DFT results

compound  system  method  remark  energy of mixing from InVCGe and GaVCGe as such sheets [meV/atom]
InGa$_{2}$V$_{3}$C$_{3}$Ge$_{3}$  2D sheet  DFT-r2SCAN  doubtful: the cell and its end members may not have kept one structure  -9.849
In$_{2}$GaV$_{3}$C$_{3}$Ge$_{3}$  2D sheet  DFT (LDA)  doubtful: it includes the strain energy of another functional's geometry  -10.65